| Compound | Symmetry | Functional | Remark | Formation energy [eV per atom] |
|---|---|---|---|---|
| tetragonal CdGa₂SnAs₄ | I-42m, #121 | HSE06 | - | -0.32 |
| trigonal CoNi₃Ge₂ | P3m1, #156 | r2SCAN | doubtful: it includes the strain energy of another functional's geometry | -0.17 |